Simulation summary

Within DFT (PBE), SiSn (R3m, #160) ((0001) plane strained biaxially by -2%) is found to have a V/N of 27.3 Å³/atom.
Within r2SCAN meta-GGA, cubic perovskite cesium cadmium fluoride is found to have a V/N of 17.9 Å³/atom.
Ga2AlP2N (P3m1, #156) ((11-20) plane strained biaxially by -1.5%) was studied in PBE+D3(BJ), where its V/N equals 17.0 Å³/atom.
Within DFT (PBEsol), CoAgCuAl (I-4m2, #119) ((001) plane strained biaxially by -1%) is found to have a V/N of 12.9 Å³/atom.